Computed values

1. 4H-SiC (P63mc) doped with titanium to 3.0×10²¹ cm⁻³ (6.25% of the silicon sites), uncharged dopants in a regular array, each on a quasi-cubic site next to 4 carbon atoms, r2SCAN lattice as before doping, 3m symmetry at the dopant, SOC ignored: DFT (r2SCAN) (remark: not checked against measurements; another form is close in energy, and other methods may prefer it) mean energy of the Ti d level in the conduction band (above the valence band edge) 3.47 eV, bottom of the Ti d level in the conduction band (above the valence band edge) 2.62 eV, top of the Ti d level in the conduction band (above the valence band edge) 5.44 eV, filling of the Ti d level in the conduction band 0.0 %, share on Ti of the Ti d level in the conduction band 62 %